Computed values

r2SCAN+D3(BJ) gives InSbS₃ (space group C2/m) (remark: without LO-TO splitting) a highest phonon wavenumber at q = 0 (without LO–TO splitting) of 322 cm⁻¹.
HSE06 gives Ta3P5 (space group Cmcm) a V/N of 18 Å3/atom.
DD-PBE0+SOC predicts that HgP₂ (space group Pna2₁) (-0.75% uniaxial strain along [001]) has a calculated energy gap of 1.6 eV.
MACE-MPA-0 (machine-learned potential) gives ordered NaCd₀.₅Zn₁.₅Al₀.₅Ga₀.₅Te₄ (space group P1) a ΔEf of -0.6 eV atom⁻¹.
r²SCAN predicts that W₂IrRu (space group Cmmm) has a ΔEf of -0.1 eV atom⁻¹.
mTASK gives ZnGePSb (space group Cc) a hole effective mass mh* harmonically averaged over directions of 0.154 m_e.
HSE06 gives HfFeGa5 (space group P4/mmm) a density of electronic states g(E) within roughly 0.2 eV on either side of the Fermi level of 0.270 states/eV per atom.
r²SCAN gives Pt₂NiSi₆ (space group P-3m1) a ΔEf of -0.4 eV atom⁻¹.
optB88-vdW predicts that LiAg2NbS4 (space group P-42m) has a hole effective mass mh* harmonically averaged over directions of 0.872 m_e.
BEEF-vdW predicts that Ta₅MoN₆ (space group P-62m) has a density of electronic states g(E) within roughly 0.4 eV on either side of the Fermi level of 0.275 states/eV per atom.
LDA predicts that ZnGePAs (space group R3m) (at 2 GPa) has a density of electronic states g(E) within roughly 0.2 eV on either side of the Fermi level of 0.075 states/eV per atom.
EAM (force field) gives Pt₃CuAl₂ (space group P3m1) (+3.6% biaxial strain in the (0001) plane) (remark: doubtful: it relaxed to a cell whose proportions differ from the given one's by over 8%; without LO-TO splitting) a highest phonon wavenumber at q = 0 (without LO–TO splitting) of 270 cm⁻¹.
PBEsol gives Sc₂IrCu (space group Immm) a V/N of 16 Å3/atom.
PET-OMat-S (machine-learned potential) predicts that ordered Mg₀.₅Zn₀.₅BeSeS (space group P2) has a ΔEf of -0.9 eV atom⁻¹.
PBEsol predicts that NaRhF₆ (space group R-3) has a ΔEf of -1.8 eV atom⁻¹.
PET-OMat-S (machine-learned potential) gives CdSnAsSb (space group R3m) an incompressibility of 37 GPa.